Simulation summary

| compound | system | method | remark | log10 of the ratio of the uptake rate on Mo(110) to that on SiO₂ at 250 °C | log10 of the ratio of the uptake rate on Mo(110) to that on SiO₂ at 400 °C | log10 of the ratio of the uptake rate on Mo(110) to that on SiO₂ at 550 °C |
|---|---|---|---|---|---|---|
| clean molybdenum (110) versus OH-terminated amorphous SiO₂ (4.1 OH/nm²) | initial uptake of MoOCl4 with no inhibitor, precursor at 10 Pa | transition-state theory on rev-vdW-DF2//r2SCAN+rVV10 (no better than guessing on published processes) | this method missed its lab check on sticking probabilities; first steps on ideal surfaces, not a film's selectivity; one patch of a glass that a learned potential made; the slab has a lower form; this approach missed its lab check on selectivity; uptake on Mo(110) may be too high | 2.3 | 2.9 | 3.2 |